Simulation summary

1. gaseous CBr3, name: tribromomethyl radical: binary-encounter-Bethe (BEB) theory on Hartree-Fock orbitals with an ωB97M-V threshold (remark: not checked against measurements) total electron ionization cross section at 10 eV 0.220 Å², total electron ionization cross section at 12 eV 0.592 Å², total electron ionization cross section at 15 eV 2.55 Å², total electron ionization cross section at 20 eV 5.81 Å², total electron ionization cross section at 30 eV 9.89 Å², total electron ionization cross section at 50 eV 12.8 Å²